crystal; case; functional; remark; log10 of the uptake selectivity for Ru(0001) over Si3N4 (ratio of rates) at 150 °C; log10 of the uptake selectivity for Ru(0001) over Si3N4 (ratio of rates) at 250 °C; log10 of the uptake selectivity for Ru(0001) over Si3N4 (ratio of rates) at 350 °C
uncovered Ru(0001) vs. NH2/NH-terminated amorphous Si3N4 (4.3 and 4.3 per nm² respectively); "initial uptake of bis(ethylcyclopentadienyl)ruthenium after the inhibitor bis(dimethylamino)dimethylsilane (100 Pa; a layer with a one-molecule gap in each cell wherever it stays), precursor pressure of 10 Pa"; transition-state theory on optB88-vdW//r2SCAN+rVV10 (no better than guessing on published processes); "r2SCAN+rVV10 missed its lab check on sticking probabilities; first steps on ideal surfaces, not a film's selectivity; one patch of a glass that a learned potential made; the slab has a lower form; this approach missed its lab check on selectivity; uptake on Ru(0001) may be too high; uptake on Si3N4 is rough"; 20.4; 17.5; 15.5